DFT results

Q: What does PBEsol ΔSCF on r2SCAN+rVV10 geometries give for a C atom (in CH3AlCl; bonded to 3 H and Al) of reacted AlMe2Cl (split into CH3AlCl (on Rh) and CH3 (on Rh)) on pristine Rh(111) (adsorbed at an areal density of 1.01/nm²) (remark: not checked against measurements; other products may be lower)?
A: The C 1s core-electron binding energy shift (ΔCEBE) relative to C attached to 3 H and Al in an isolated (CH3)2AlCl molecule, once the adsorbate-free surface's work function is added is -1.57 eV.

Task: estimate the scalar-relativistic PBE0 result for the isolated neutral Fe–Au diatomic system (lowest state found, E(AB) − E(A) − E(B)) (remark: not checked against measurements).
Answer: pair interaction energy at an interatomic distance of 0.35 Å 7384.2 eV, pair interaction energy at an interatomic distance of 0.4 Å 5005.4 eV, pair interaction energy at an interatomic distance of 0.45 Å 3514.5 eV, pair interaction energy at an interatomic distance of 0.5 Å 2535.6 eV, pair interaction energy at an interatomic distance of 0.6 Å 1366.4 eV and pair interaction energy at an interatomic distance of 0.7 Å 749.6 eV

Q: What does r2SCAN-D4//ωB97X-D3(BJ) give for gaseous tBuF (name: tert-butyl fluoride) (remark: this method's mean absolute error is over its lab check's limit)?
A: The VIE is 11.00 eV.

Task: estimate the r2SCAN+rVV10//rev-vdW-DF2 result for Al(CH3CH(CH2)CH3)* + H* → Al* + CH3CH(CH3)CH3* on Al/Ir-terminated IrAl(110) (remark: the same calculation in rev-vdW-DF2 missed its lab check).
Answer: activation energy Ea (reference: reactants adsorbed separately) 1.88 eV

Task: estimate the r2SCAN+rVV10 result for a surface O atom (bonded to 3 Mo, and to B of the adsorbate; 0.1 Å above the adsorbate-free surface's top heavy atom) beside intact adsorbed BF3 on half-monolayer (2×1) phase of O in triply coordinated sites on Mo(110) (adsorbed at an areal density of 0.89/nm²).
Answer: min. O-Mo bond distance 2.08 Å, distance from O to its farthest bonded Mo neighbor 2.21 Å and O–B bond length to the adsorbate 1.54 Å

Q: What does r2SCAN+rVV10 give for the reaction Mo(CO)6 → MoC6O6* (in which the surface's Si-N bond parts) on amorphous Si3N4 with 4.3 F and 4.3 NH per nm² (1.16 nm² cell) (remark: this method missed its lab check on barriers; its edge-sharing tetrahedra may be unusually reactive; one patch of a glass that a learned potential made; the slab has a lower form)?
A: The surface reaction barrier starting from the adsorbed state is 2.05 eV and the transition-state energy relative to the separated reactants is 1.45 eV.

Task: estimate the transition-state theory on ωB97M(2)//PBE0-D3(BJ) result for the gas-phase reaction Ca(NMe2)2 → CaH(NMe2) + MeN=CH2 (remark: not checked against measurements; the saddle lies below the separated products).
Answer: base-10 logarithm of the high-pressure limiting rate constant (in s⁻¹) at 200 °C 1.6, base-10 logarithm of the high-pressure limiting rate constant (in s⁻¹) at 300 °C 4.7 and base-10 logarithm of the high-pressure limiting rate constant (in s⁻¹) at 400 °C 6.5

Task: estimate the optB86b-vdW on r2SCAN geometries result for Li on Si's site in TaSi2 (P6222) (remark: not checked against measurements).
Answer: dissolution energy of Li with elemental bulk Li and Si as reference states 0.77 eV

Task: estimate the HSE06-D3(BJ)//r2SCAN+rVV10 result for the reaction Ga(acac)* + F* + Hacac(g) → Ga(acac)2* + HF(g) at the added Ga atom (originally bonded to 6 F) on GaF3(01-12) surface with one added formula unit of GaF3 (2.01 nm^2 surface supercell) (remark: not checked against measurements; a state may be metastable).
Answer: reaction energy of the ligand uptake step -0.97 eV

Q: What does transition-state theory on rev-vdW-DF2//r2SCAN+rVV10 give for tetrakis(dimethylamido)hafnium adsorbed on a full inhibitor layer of butanethiol (bound by BuSH + OH* → C4H9S* + H2O; 3.0 per nm²) on hydroxylated m-ZrO2(-111) surface (4.5 bridging OH/nm²) (simulation cell cross-section 1.33 nm²) (remark: not checked against measurements; with estimated vibrations)?
A: The Arrhenius E_des for intact molecular desorption at 250 °C is 0.77 eV, the log10 of the rate coefficient for molecular desorption in s⁻¹ at 150 °C is 9.9, the log10 of the rate coefficient for molecular desorption in s⁻¹ at 250 °C is 11.7 and the log10 of the rate coefficient for molecular desorption in s⁻¹ at 350 °C is 12.9.

Task: estimate the DFT (PBEsol) result for diffusion of the Si vacancy along the (110) twin boundary in MnP-type NiSi (remark: not checked against measurements).
Answer: segregation energy relative to the same defect in bulk NiSi (negative = favourable) -0.68 eV

Task: estimate the scalar-relativistic r2SCAN result for an isolated pair of neutral Ga and Sb atoms (lowest electronic state found, spin-unrestricted).
Answer: ⟨S²⟩ at 2.2 Å 2.01 and ⟨S²⟩ at 2.4 Å 2.02

Q: What does r2SCAN+rVV10 give for a C atom (bonded to 2 H and 2 C; 3.2 Å above the adsorbate-free surface's top heavy atom) of intact adsorbed butanal on TiN(100) (clean surface) (adsorbed at an areal density of 0.86/nm²)?
A: The length of the C–H bond is 1.10 Å, the d_min(C–C) is 1.52 Å and the longest C-C bond distance is 1.53 Å.

Q: What does rev-vdW-DF2 give for Mo(N(CH3)2)2(NH) adsorbed on Mo/N-terminated β-Mo2N(001)?
A: The d_min(Mo–N), adsorbate Mo to surface N is 1.98 Å, the shortest bond between an Mo atom of the adsorbate and an Mo atom of the surface is 2.53 Å, the d_min(N–Mo), adsorbate N to surface Mo is 2.16 Å, the longest intra-adsorbate Mo-N bond length is 2.15 Å and the longest intra-adsorbate C-N bond length is 1.48 Å.

Q: What does DFT (LDA) give for a parallel bilayer of H-MoTe2 in AbA AbA stacking (at -2% biaxial strain, sites lettered from the bottom, anions in capitals) (remark: not checked against measurements)?
A: The energy difference ΔE with respect to the AbA BcB stacking order is 80.06 meV per unit cell and the distance from the top atomic plane of the lower layer to the bottom atomic plane of the upper layer is 4.208 Å.

Task: estimate the ωB97X-D3(BJ) result for an intermediate formed when YCl3 undergoes gas-phase ligand exchange with AlH3 to yield YHCl2 and AlH2Cl (spin multiplicity 1, containing both the breaking and the forming bonds).
Answer: aluminum–chlorine distance for the bond that the reaction forms 2.32 Å and Mayer bond order for the aluminum–chlorine bond established in the course of the reaction 0.58